Si vacancy near the heterointerface of Si0.75Ge0.25 coherently grown on Si(001), 2.0 Å into the Si from interface 1, Si coordination 4 | r²SCAN (remark: one site in one model; a nearby site is lower; a lower state of another sort isn't counted; the same calculation in HSE06 missed its lab check) | 0/-1 trap level above the Si0.75Ge0.25 valence band edge: 0.26 eV | -1/-2 trap level above the Si0.75Ge0.25 valence band edge: 0.39 eV
a Si dangling bond (backed by two Si and one Ge) near the interface of SiO2 on Si0.75Ge0.25(110) strained to Si, 0.9 Å into the Si0.75Ge0.25 from interface 2 | HSE (remark: one site in one model; one charge is only metastable; this method failed its lab check on Si and SiC) | +1/0 trap level above the Si0.75Ge0.25 valence band edge: -0.03 eV
a Si vacancy near the interface of HfO2/SiO2 on Si0.75Ge0.25(001) strained to Si, 7.3 Å into the Si0.75Ge0.25 from interface 1, the upper (001) face of Si0.75Ge0.25 against SiO2, at a site bonded to 2 Ge + 2 Si | HISS (remark: one site in one model; not converged with the cell's size; a charge may be bound only by the small cell; an unsure charge correction; the same calculation in HSE06 missed its lab check) | 0/-4 trap level above the Si0.75Ge0.25 valence band edge: 0.32 eV